Computed values

Crystal & System & Theory & Remark & O 1s BE shift from the substrate line (initial-state part only) [eV] \\
\hline
α-cristobalite SiO2(101) with 4.9 single silanols per nm² & O atom (in C2H7O3Si; bonded to 2 O) of the adsorbed product of the step O-SiHMe2* + O3 → O-SiMe2(OOOH)* (earlier: SiH2Me2 binds at O-H and loses H as H2), coverage 0.61 per nm² & r2SCAN ΔSCF on r2SCAN+rVV10 geometries & its lab check passed, but had no case like this; the product may have lower forms & 2.93 \\